| Compound | Space group | Case | Theory | E_vac − E_CBM [eV] |
|---|---|---|---|---|
| BiYO2Te(100) surface | I4mm | 7.8 Å thin film | r²SCAN+SOC | 2.9 |